{"compound": "AuSn8Sb", "space_group": "C222", "method": "PET-OMAD-S (machine-learned potential)", "remark": "without LO-TO splitting", "ω_max(Γ) [cm-1]": 135}
{"compound": "GaIn₂P₃", "space_group": "#156", "system": "biaxial ε∥ = +1%, (0001) plane", "method": "MACE-MPA-0 (machine-learned potential)", "E(ε) − E(0) [meV atom⁻¹]": 2.053, "⟨σ∥⟩ (tension positive) [GPa]": 1.308}
{"compound": "SnSSe", "space_group": "#11", "system": "biaxial ε∥ = +0.8%, (100) plane", "method": "MACE-MPA-0+D3(BJ) (machine-learned potential)", "E(ε) − E(0) [meV atom⁻¹]": 1.330, "⟨σ∥⟩ (tension positive) [GPa]": 1.094}
{"compound": "ordered Sc₀.₅In₀.₅N", "space_group": "#123", "method": "SevenNet-l3i5 (machine-learned potential)", "c44 [GPa]": 92.91}
{"compound": "A15 Ta₃Ge", "method": "DFT-PBEsol", "average DOS within approximately ±0.2 eV of the Fermi level [states/eV per atom]": 1.089}
{"compound": "Cs2VO3", "space_group": "Cmcm", "method": "DFT (r2SCAN)", "net magnetization [Bohr magnetons per atom]": 0.2}
{"compound": "zinc-blende InSb", "space_group": "F-43m", "method": "DFT-PBEsol", "bulk elastic modulus [GPa]": 44, "experimental value": "bulk modulus = 48 GPa (zincblende, low-temperature limit)"}
{"compound": "ordered Ca₀.₅Sr₀.₅ZrO₃", "space_group": "#123", "method": "DFT (r2SCAN)", "remark": "doubtful", "hole effective mass (harmonic mean over directions) [m₀]": 1.281}
{"compound": "ordered Sc₀.₅Ga₀.₅YN₂", "space_group": "#111", "method": "DFT-PBEsol", "electron effective mass m* [m₀]": 0.29}
{"compound": "HfSnSSe₃", "system": "freestanding sheet", "method": "DFT (r2SCAN)", "E_vac − E_CBM [eV]": 6.2}
{"compound": "TaSi₃Ge₄", "space_group": "#115", "method": "GFN1-xTB (tight binding)", "c33 [GPa]": 128.0, "c44 [GPa]": 7.55}
{"compound": "NbGe₂", "space_group": "#63", "method": "PET-OMAD-S (machine-learned potential)", "bulk elastic modulus [GPa]": 134}
{"compound": "AlYBN₃", "space_group": "#156", "method": "DFT-PBEsol", "electron effective mass m* [m₀]": 0.27}
{"compound": "TaNaO₂S", "space_group": "#123", "method": "PET-OMat-S (machine-learned potential)", "lowest optical phonon frequency at Γ (imaginary shown as negative) [cm-1]": -144.6}
{"compound": "Cd₃S₃O₁₀", "space_group": "#4", "system": "constrained to the Cd₃Se₃O₁₀ lattice", "method": "DFT-PBEsol", "average nearest-neighbor distance [Å]": 1.663, "mean distance between the S site and its first-shell neighbors [Å]": 1.535}
{"compound": "Ca₂SiCO₆", "space_group": "#155", "system": "biaxial ε∥ = +2.4%, (0001) plane", "method": "DFT-PBE", "E(ε) − E(0) [meV atom⁻¹]": 6.604, "⟨σ∥⟩ (tension positive) [GPa]": 3.381}